Computed values

Q: What does DFT (PBEsol) give for the tungsten impurity atom on the (111) facet of cubic Cu (copper) [Fm-3m] (surface: vicinal (332) (unreconstructed), step: B (close-packed, triangular microfacet), terrace width: 11.7 Å, coverage: 1 W/7.6 Å of step, configuration: step-attached adatom) (remark: converged only to about 0.04 eV)?
A: The change in work function (Φ − Φ_clean) is -0.10 eV.

Q: What does DFT (PBEsol) give for adsorbed atomic N on the (0001) surface of Ru [P63/mmc] (unreconstructed, with the B step (close-packed, with a triangular microfacet), on the vicinal (01-19) surface with terraces 10.5 Å wide on average, between A and B steps in turn, one N per 8.1 Å of step, with N at the step, in an hcp hollow, bonded to 1 Ru of the step's edge and 2 Ru of the terrace) (remark: converged only to about 0.04 eV)?
A: The change in work function (Φ − Φ_clean) is 0.05 eV.

Q: What does DFT (PBEsol) give for the manganese impurity atom on the (110) facet of cubic Mo (molybdenum) [Im-3m] (surface: vicinal (5 4 -1), unreconstructed, step direction: [1-11], terrace width: 11.5 Å, line density: 1 Mn per 8.1 Å of step, site: step edge, substituting Mo) (remark: converged only to about 0.04 eV)?
A: The change in work function (Φ − Φ_clean) is -0.01 eV.

Q: What does DFT (PBEsol) give for the solute Cd on the (111) surface of Pd [Fm-3m] (unreconstructed, with the B step (close-packed, with a triangular microfacet), on the vicinal (332) surface with terraces 12.7 Å wide, one Cd per 8.2 Å of step, with Cd attached to the step as an adatom) (remark: converged only to about 0.04 eV)?
A: The change in work function (Φ − Φ_clean) is -0.17 eV.